Relaxed structures from a DFT study of these cases:
- an O vacancy with added N near the interface of amorphous Al2O3 on amorphous SiO2
- an O vacancy near the interface of amorphous Al2O3 on amorphous SiO2

They can include metastable forms and reference structures, such as a clean host or a free molecule. Learned potentials proposed many of the starting structures, and made any amorphous part.

A periodic cell (Al52NO147Si35, charge +5), relaxed in r2SCAN:
235
Lattice="11 0 0 0 11 0 0 0 24.3453" pbc="T T T"
Al 5.279 0.998 0.145
Al 2.43 8.284 0.072
Al 2.457 2.932 0.229
O 2.88 6.302 0.242
Si 7.098 7.395 0.213
O 4.227 8.637 0.348
O 1.042 1.909 0.367
Si 8.854 5.117 0.403
O 4.039 2.192 0.569
Al 5.947 4.802 0.576
O 2.407 10.188 0.587
Al 0.952 0.158 0.696
Al 10.517 2.789 0.77
O 9.355 1.551 0.991
O 7.601 4.323 1.149
O 6.039 6.529 1.164
Al 9.811 7.717 1.247
O 8.062 8.269 1.237
O 9.527 5.976 1.644
Al 3.866 9.915 1.621
O 5.081 0.183 1.744
O 1.888 7.915 1.734
O 2.558 3.706 1.891
Al 2.387 6.223 1.99
O 5.378 4.135 2.106
Al 4.11 2.967 2.237
O 10.885 3.535 2.325
Al 8.426 1.222 2.376
O 0.653 10.838 2.443
O 10.505 8.543 2.568
O 7.438 10.822 2.703
Al 7.356 9.086 2.772
Al 1.266 9.152 2.842
Al 5.417 6.79 2.891
O 5.724 8.494 2.9
Al 7.035 4.089 2.961
Al 10.36 5.134 2.994
O 1.168 5.526 3.046
O 7.06 2.251 3.067
Al 5.894 0.842 3.233
O 3.054 9.842 3.18
O 3.702 6.381 3.262
Al 1.39 3.692 3.407
O 9.604 1.359 3.729
O 4.39 1.98 3.671
O 8.677 4.241 3.734
Al 0.304 0.804 3.844
O 1.578 1.981 4.021
O 6.364 5.652 3.952
O 8.334 8.451 4.061
O 10.007 6.351 4.199
Al 10.156 8.079 4.311
O 0.949 8.577 4.508
O 2.804 4.03 4.571
Al 9.405 2.814 4.709
Al 3.848 10.264 4.669
O 5.527 10.859 4.696
O 10.894 3.834 4.89
Al 3.098 5.725 4.853
Al 3.132 2.256 5
Al 9.134 5.357 5.309
O 0.178 10.871 5.399
O 2.955 0.485 5.62
O 3.55 8.789 5.619
Al 6.246 5.994 5.756
Al 7.937 8.348 5.782
O 1.952 6.595 6.041
Al 1.856 8.355 5.952
O 8.064 10.224 6.01
O 8.69 3.808 6.146
O 4.367 5.758 6.11
O 8.013 6.439 6.149
O 6.13 7.799 6.066
O 9.781 8.204 6.137
Al 6.511 0.068 6.196
Al 9.585 0.111 6.247
O 9.946 1.852 6.236
Al 1.516 0.1 6.556
O 6.878 1.657 6.624
Al 10.594 3.601 6.738
O 6.219 4.397 6.68
O 10.337 5.497 6.727
O 3.534 2.833 6.817
Al 4.765 8.564 6.849
Al 7.382 3.181 7.118
Al 4.541 4.267 7.123
Al 0.974 5.831 7.254
O 5.642 10.023 7.257
O 1.645 9.502 7.368
O 1.305 4.136 7.474
Al 9.568 6.985 7.511
O 1.225 1.397 7.708
O 9.833 10.966 8.012
Al 2.269 2.797 8.133
O 10.107 3.127 8.448
O 0.28 7.057 8.363
O 8.677 8.283 8.46
O 4.019 8.694 8.481
Al 10.636 1.444 8.576
O 8.739 5.854 8.835
O 7.489 3.466 8.907
O 4.519 4.175 8.935
Al 2.476 9.378 8.998
Al 5.689 9.655 9.014
Al 8.872 9.912 9.073
O 7.267 10.48 9.314
Al 9.077 4.198 9.403
Al 7.801 7.197 9.534
O 2.405 5.664 9.633
O 5.035 0.182 9.708
O 6.209 7.986 9.721
O 1.985 2.725 9.902
Al 6.076 3.815 9.861
O 2.447 10.842 9.965
Al 0.447 7.16 10.112
N 1.304 5.399 10.228
O 10.931 1.053 10.28
O 1.891 8.196 10.295
Al 6.665 0.718 10.512
Al 4.03 5.192 10.465
O 5.809 5.326 10.703
O 9.574 9.935 10.655
Al 1.681 1.202 10.855
O 8.329 1.274 10.87
O 9.856 4.22 10.954
O 5.977 2.505 11.058
Al 4.082 10.856 11.129
Si 9.654 0.431 11.211
O 4.025 6.833 11.204
O 7.813 6.887 11.246
Al 1.445 3.824 11.343
O 10.294 7.452 11.28
Al 5.923 7.093 11.362
Si 2.946 7.999 11.617
O 3.279 4.113 11.716
O 3.789 9.299 11.763
O 5.833 10.992 11.956
O 3.107 0.986 12.083
O 0.96 2.349 12.249
O 7.649 4.023 12.272
Si 9.073 7.189 12.272
O 1.004 5.19 12.407
Si 9.216 4.359 12.452
Si 6.464 3.021 12.604
O 10.128 0.634 12.739
O 2.071 7.523 12.868
O 6.029 7.879 12.906
O 9.315 5.824 13.098
O 5.303 3.901 13.313
Si 3.702 4.019 13.347
O 8.615 8.351 13.276
Si 10.766 1.988 13.373
O 9.839 3.281 13.448
Si 6.117 0.31 13.53
O 6.881 1.754 13.504
Si 1.689 6.111 13.577
Si 3.243 1.103 13.738
Si 7.11 8.514 13.913
O 3.094 2.692 14.038
O 3.054 5.327 14.039
O 4.669 0.541 14.204
O 6.927 10.116 14.196
O 2.12 0.189 14.421
O 0.634 6.359 14.736
O 0.15 1.706 14.895
O 7.058 7.785 15.346
Si 1.072 0.583 15.603
O 0.243 10.326 16.126
Si 10.96 6.481 16.198
O 9.759 5.416 16.442
O 10.34 7.956 16.444
O 1.881 1.232 16.814
Si 6.847 7.839 16.934
Si 10.673 9.318 17.246
O 1.135 6.212 17.26
O 5.378 7.258 17.281
O 7.036 9.399 17.426
O 8.101 1.166 17.635
O 7.782 6.712 17.625
O 1.671 3.668 17.658
Si 8.82 5.486 17.772
O 3.122 8.171 17.913
O 8.162 3.993 17.971
O 9.421 9.962 18.021
Si 1.874 2.15 18.122
Si 7.945 10.575 18.136
Si 1.856 5.158 18.233
O 3.424 5.574 18.254
Si 4.19 7.004 18.316
O 0.689 8.989 18.45
Si 7.986 2.506 18.607
O 3.287 1.963 18.898
O 9.744 5.998 19.012
Si 2.186 8.94 18.983
O 0.728 1.629 19.18
O 2.721 10.43 19.167
O 6.514 2.271 19.292
O 7.327 10.768 19.639
O 1.131 5.189 19.695
Si 3.336 0.708 19.921
O 9.045 2.407 19.857
O 4.661 7.194 19.865
Si 6.33 0.924 20.205
O 4.839 0.361 20.285
Si 10.698 5.682 20.281
O 2.294 8.101 20.368
Si 0.772 1.3 20.776
O 9.769 4.643 21.1
Si 3.627 7.492 21.082
O 10.837 0.065 21.24
O 2.333 1.044 21.176
Si 9.594 3.073 21.236
O 0.005 6.777 21.398
O 0.081 2.518 21.591
O 6.609 1.375 21.715
O 3.299 6.186 21.958
O 4.272 8.618 22.043
O 9.906 8.912 22.13
O 8.581 2.759 22.459
Si 10.049 10.465 22.532
Si 0.004 7.809 22.617
O 8.603 0.135 22.782
Si 7.7 1.466 22.898
O 1.503 8.309 22.963
O 2.416 4.058 23.308
Si 3.39 5.328 23.317
Si 5.049 9.135 23.328
O 5.105 10.712 23.375
O 6.473 8.359 23.468
O 4.919 4.857 23.589
O 7.973 6.196 23.869
O 10.836 10.505 23.926
O 10.455 7.328 24.057
O 6.847 1.699 24.246
O 9.951 4.146 24.159
